Calculated properties

At the DFT-PBEsol level, Sn substituting for Ga in TlSe-type InGaSe2 (space group I4/mcm) (1 in 8) shows a DOS within ~0.4 eV of E$_F$ of 0.100 states/eV per atom.
According to rVV10, a sheet of GeS (space group P3m1) (2 layers) has an average nearest-neighbour interatomic distance of 2.440 Å, a geometric thickness (center to center of the outermost atoms) of 5.894 Å and a mean interlayer d-spacing of 4.543 Å.
According to DFT-PBEsol, Sn$_2$CGe (space group Pmc2$_1$) has a mean atomic volume of 21 Å^3/atom.
At the PBEsol+D3(BJ) level, α-elemental tin shows a DOS within ~0.2 eV of E$_F$ of 0.073 states/eV per atom.
At the DFT-PBEsol level, a neutral Bi vacancy in Sc2BiTe (space group R-3m) (28-atom cell, from the pure elements) shows an E$_f$ of 2.8 eV.
At the r2SCAN+rVV10 level, the Va$_\text{O}^{×}$ defect in BaMnWO$_6$ (space group P312) (27 atoms/cell) shows a total spin moment per cell of 11 Bohr magnetons and a maximum local spin moment of 3.343 Bohr magnetons.
According to DFT-r2SCAN, MgZn$_6$O$_7$ (space group Cm) has a cell length a of 14.01 Å, a b of 3.225 Å and a c-axis lattice parameter of 7.882 Å.
At the DFT-r2SCAN level, SrCaCu4Al6 (space group P6/mmm) shows a calculated density of 4.321 g/cm³, an average nearest-neighbour interatomic distance of 2.660 Å, a cell length a of 5.435 Å, a c-axis lattice parameter of 8.168 Å, a Sr–neighbour distance averaged over the 18 closest atoms of 3.321 Å and a Ca–neighbour distance averaged over the 18 closest atoms of 3.303 Å.